Simulation summary

When tetragonal Y2Pt3CuGe4 (P-4m2) is calculated with DFT-r2SCAN, the formation energy is -0.85 eV/atom. When Zr2IrGe2 (C2/m) is calculated with DFT-r2SCAN, the formation energy is -0.89 eV/atom. When Ca2WO5 (Pnma) is calculated with DFT-r2SCAN, the formation energy is -2.93 eV/atom. When tetragonal Rh4PdGa5 (P4/mmm) is calculated with DFT-r2SCAN, the formation energy is -0.69 eV/atom. We ran DFT-r2SCAN on tetragonal MoAlP (I4mm) and found that its formation energy is -0.52 eV/atom. We ran r2SCAN+rVV10 on rhombohedral K3Ag3CdBr8 (R-3m) and found that its formation energy is -1.15 eV/atom. We ran DFT-r2SCAN on CoNi6Ga (P4/mmm) and found that its formation energy is -0.14 eV/atom. We ran DFT-r2SCAN on cubic Ra4Au (Pm-3m) and found that its formation energy is -0.32 eV/atom. When yavapaiite-type SrGe(PO4)2 (C2/m) is calculated with DFT-r2SCAN, the formation energy is -2.55 eV/atom. When Co5Mn3O16 (Cm) is calculated with r2SCAN+U, the formation energy is -1.18 eV/atom. We ran DFT-r2SCAN on tetragonal Pr5Si3 (I4/mcm) and found that its formation energy is -0.65 eV/atom. We ran DFT-r2SCAN on Ni3Co3S8 (R-3m) and found that its formation energy is -0.54 eV/atom. When SrPaF6 (Fm-3m) is calculated with DFT-r2SCAN, the formation energy is -4.12 eV/atom. When monoclinic La3MgPt (C2/m) is calculated with DFT-r2SCAN, the formation energy is -0.55 eV/atom. When zircon-type DyVO4 is calculated with DFT-r2SCAN, the formation energy is -3.32 eV/atom. When orthorhombic HfTa2C2 (Immm) is calculated with DFT-r2SCAN, the formation energy is -0.77 eV/atom.